Q: What does r2SCAN+rVV10 give for layered hexagonal (held flat) GaN with Lu on 8.33% of the cation sites (clamped to the wurtzite phase's (0001) plane at +2% biaxial strain, one quasi-random Ga44Lu4N48 cell)?
A: The effective coordination number of Ga is 3.2, the mean bond distance of Ga to its bonded neighbours is 1.893 Å, the effective coordination number of Lu is 4.4, the mean bond distance of Lu to its bonded neighbours is 2.155 Å, the effective coordination number of N is 3.1 and the mean bond distance of N to its bonded neighbours is 1.902 Å.